DFT results

We ran r2SCAN on Sr<sub>2</sub>SiS<sub>4</sub> (P2<sub>1</sub>/m, no. 11) (remark: has imaginary modes) and found that its most imaginary phonon frequency is -31 cm-1, its highest phonon frequency is 573 cm-1 and its highest longitudinal phonon frequency at gamma is 573 cm-1. When WMoO<sub>6</sub> (R3m, no. 160) is calculated with r2SCAN (remark: has imaginary modes), the most imaginary phonon frequency is -50 cm-1, the highest phonon frequency is 1062 cm-1 and the highest longitudinal phonon frequency at gamma is 1062 cm-1. We ran r2SCAN on BaCa<sub>2</sub>ZnS<sub>4</sub> (Cmcm, no. 63) (remark: has imaginary modes) and found that its most imaginary phonon frequency is -35 cm-1, its highest phonon frequency is 371 cm-1 and its highest longitudinal phonon frequency at gamma is 371 cm-1. We ran r2SCAN on SnTa(PO<sub>4</sub>)<sub>3</sub> (R3c, no. 161) (remark: has imaginary modes) and found that its most imaginary phonon frequency is -48 cm-1 and its highest phonon frequency is 1291 cm-1. We ran r2SCAN on Sr<sub>3</sub>Cu<sub>2</sub>Sc<sub>2</sub>O<sub>5</sub>S<sub>2</sub> (I4/mmm, no. 139) (remark: has imaginary modes) and found that its most imaginary phonon frequency is -60 cm-1, its highest phonon frequency is 805 cm-1 and its highest longitudinal phonon frequency at gamma is 805 cm-1. We ran r2SCAN on Ca<sub>2</sub>BiO<sub>4</sub> (Pbam, no. 55) (remark: has imaginary modes) and found that its most imaginary phonon frequency is -443 cm-1. When K2NaFeO3 (Cmme) is calculated with r2SCAN+U (remark: has imaginary modes), the most imaginary phonon frequency is -19 cm-1, the highest phonon frequency is 734 cm-1 and the highest longitudinal phonon frequency at gamma is 731 cm-1. We ran r2SCAN+U on Ba<sub>5</sub>V<sub>5</sub>O<sub>14</sub> (C2/m, no. 12) (remark: has imaginary modes) and found that its most imaginary phonon frequency is -44 cm-1, its highest phonon frequency is 921 cm-1 and its highest longitudinal phonon frequency at gamma is 912 cm-1. We ran r2SCAN+rVV10 on Ag<sub>2</sub>SnTeS<sub>2</sub> (Imm2, no. 44) (remark: has imaginary modes) and found that its most imaginary phonon frequency is -10 cm-1, its highest phonon frequency is 368 cm-1 and its highest longitudinal phonon frequency at gamma is 368 cm-1. When YAg<sub>3</sub>Sc<sub>2</sub>S<sub>6</sub> (C2/m, no. 12) is calculated with r2SCAN (remark: has imaginary modes), the most imaginary phonon frequency is -28 cm-1, the highest phonon frequency is 382 cm-1 and the highest longitudinal phonon frequency at gamma is 382 cm-1. We ran r2SCAN+rVV10 on CaSn<sub>4</sub>Te<sub>5</sub> (I4/mmm, no. 139) (remark: has imaginary modes) and found that its most imaginary phonon frequency is -24 cm-1, its highest phonon frequency is 197 cm-1 and its highest longitudinal phonon frequency at gamma is 173 cm-1. When Cs2TeOF4 (Cmcm) is calculated with r2SCAN (remark: has imaginary modes), the most imaginary phonon frequency is -22 cm-1, the highest phonon frequency is 853 cm-1 and the highest longitudinal phonon frequency at gamma is 853 cm-1. We ran r2SCAN on CaCu<sub>2</sub>O<sub>2</sub> (I4<sub>1</sub>/amd, no. 141) (remark: has imaginary modes) and found that its most imaginary phonon frequency is -76 cm-1, its highest phonon frequency is 686 cm-1 and its highest longitudinal phonon frequency at gamma is 686 cm-1. We ran r2SCAN on orthorhombic LaYO3 (Pnma) (remark: has imaginary modes) and found that its most imaginary phonon frequency is -15 cm-1, its highest phonon frequency is 612 cm-1 and its highest longitudinal phonon frequency at gamma is 612 cm-1. When SrAuSn<sub>2</sub> (Cmcm, no. 63) is calculated with r2SCAN (remark: has imaginary modes), the most imaginary phonon frequency is -29 cm-1 and the highest phonon frequency is 191 cm-1. We ran r2SCAN on CaCu<sub>2</sub>F<sub>6</sub> (C2/m, no. 12) (remark: has imaginary modes) and found that its most imaginary phonon frequency is -64 cm-1, its highest phonon frequency is 577 cm-1 and its highest longitudinal phonon frequency at gamma is 577 cm-1.